First-principles data

Within r2SCAN+D3(BJ), a sheet of AuPS2 [Pm] (1 layer) (remark: doubtful) is found to have an ionisation energy of 4.99 eV. The (110) surface of Ga2SiSe [I-42d] (8.0 Å film) was studied in r2SCAN+rVV10, where its ionisation energy equals 5.22 eV. Within TASK, the NaRbS(100) surface [P4/nmm, #129] (film thickness 11.6 Å) is found to have an ionisation energy of 3.54 eV. the Mg$_3$O$_6$W(001) surface [P2$_1$/c, #14] (film thickness 11.3 Å) was studied in HSE06 hybrid DFT, where its ionisation energy equals 6.81 eV. Within HSE06 hybrid DFT, the BaCoO$_3$(100) surface [Cmcm, #63] (film thickness 8.5 Å) is found to have an ionisation energy of 6.18 eV. An ultrathin sheet of Hf$_4$Se$_8$Te$_2$Zr [Cm, #8] (2-layer stack) was studied in r2SCAN+D3(BJ), where its ionisation energy equals 5.17 eV. the chalcopyrite AlLiTe$_2$(110) surface (film thickness 20.2 Å) was studied in DFT-LDA, where its ionisation energy equals 5.87 eV. Within optB88-vdW, the (100) surface of In2GaAl2As5 [C2] (18.5 Å film) is found to have an ionisation energy of 4.69 eV. Within mBEEF, an ultrathin sheet of Pt$_2$S$_{10}$Sn$_3$ [C2/m, #12] (number of layers: 1) is found to have an ionisation energy of 6.92 eV. the ordered MgS$_{0.5}$Te$_{0.5}$(110) surface [I$\bar{4}$2d, #122] (film thickness 10.7 Å) was studied in r2SCAN meta-GGA, where its ionisation energy equals 6.04 eV. the AuBr$_7$Cs$_2$(100) surface [I4/mmm, #139] (film thickness 11.9 Å) was studied in r2SCAN meta-GGA, where its ionisation energy equals 6.51 eV. Within vdW-DF3-opt2, the (110) surface of HfNiGe [F-43m] (8.2 Å film) is found to have an ionisation energy of 4.33 eV. Within HSE12, a (110)-cut slab of FeP$_4$ (thickness ~9 Å, Sb replacing the outermost P atoms) is found to have an ionisation energy of 5.10 eV. Within DFT (PBEsol), the BaI$_4$(100) surface [P$\bar{1}$, #2] (film thickness 11.5 Å) is found to have an ionisation energy of 5.88 eV. Within WC, the S$_2$SnSr(100) surface [Pmn2$_1$, #31] (film thickness 10.4 Å) (remark: doubtful) is found to have an ionisation energy of 3.58 eV. Within DFT (PBEsol), the Hf$_2$O$_6$Ti(001) surface [P4$_2$/mnm, #136] (film thickness 4.7 Å) is found to have an ionisation energy of 4.24 eV. the H$_4$PtSr(001) surface [Immm, #71] (film thickness 14.0 Å) was studied in WC, where its ionisation energy equals 6.00 eV. the CsGdTe$_4$(100) surface [P4/nbm, #125] (film thickness 10.2 Å) was studied in DFT (PBEsol), where its ionisation energy equals 4.44 eV. The (100) surface of stishovite (SiO2) [P42/mnm] (10.5 Å film) was studied in HSE06@PBE, where its ionisation energy equals 9.96 eV. Experimentally, SiO2 (amorphous) has an ionisation energy of 9.4 eV. Within rVV10, an ultrathin sheet of Hf$_3$PtS$_8$ [P2/m, #10] (number of layers: 1) is found to have an ionisation energy of 6.38 eV. Within r2SCAN+rVV10, an ultrathin sheet of Ga$_2$S$_3$ is found to have an ionisation energy of 6.93 eV. An ultrathin sheet of OTeZr [P4/nmm, #129] (number of layers: 1) was studied in DFT-LDA, where its ionisation energy equals 5.40 eV. the BaBi$_2$CaHg(010) surface [Cmc2$_1$, #36] (film thickness 9.3 Å) was studied in HSE06 hybrid DFT, where its ionisation energy equals 2.25 eV. An ultrathin sheet of CrCu$_2$Se$_4$ [P$\bar{4}$2m, #111] (2-layer stack) was studied in HSE06 hybrid DFT, where its ionisation energy equals 5.43 eV.